## aqueous oxidation of the Si-H bond of Si-H at a corner of a ten-atom cage cut from silicon and capped with H, as on a (111) face (a cluster model of silicon) by H2O2 with F⁻, 3 additional explicit water molecules, 1 M preassociated etchant, stepwise oxidation
LC-ωPBE-D3(BJ)/SMD//B3LYP-D4 results
remark: this method missed its lab check
Gibbs free energy barrier at 25 °C (largest rise from the reactants or any preceding minimum): 157.1 kJ mol⁻¹
log10 of the reaction rate per bond in 1/s from the Eyring equation at 25 °C with the preassociated etchant complex at 1 M: -14.7

## surface step ZrF_ads → Zr_ads + F_ads on D0_23-ZrAl3(110) (Al-terminated)
optB88-vdW//rev-vdW-DF2 results
remark: this method puts whole depositions too far uphill
reaction energy E_rxn, non-interacting separate adsorbates: 0.70 eV

## monoclinic HfO2 in P21/c, monoclinic, defect pair of interstitial hydrogen and sulfur incorporated on the oxygen sublattice, on O bonded to 3 Hf at 2.08 Å on average, magnetization 0 μB per cell at charge +1 and 1 μB per cell at charge 0
DD-r²SCAN results
remark: one charge is never the lowest (negative U); from an extrapolated curve; such values missed their lab check
structural relaxation energy of the q = 0 state from the atomic positions of the q = +1 state: 0.86 eV
Huang-Rhys parameter for charge state 0, from the relaxed geometry of charge state +1: 24

## Cl/NH-terminated β-Si3N4(0001) (6.0 Cl/nm², 6.0 NH/nm²), etch step (*N)SiCl3 + HF(g) → *NH + SiCl3F(g) (HF breaking the last Si-N back bond; once the site has reacted with 2 HCl), periodic slab with a lateral area of 1.50 nm²
HSE06-D3(BJ)//r²SCAN+rVV10 results
remark: not checked against measurements; includes the strain of a crowded layer
ΔE_ads prior to reaction (< 0 when bound): -0.21 eV
overall reaction energy (isolated reactants to isolated products): -1.34 eV
final-state energy relative to the separated reactants (products still adsorbed): -1.94 eV
desorption energy of the gas-phase product: 0.60 eV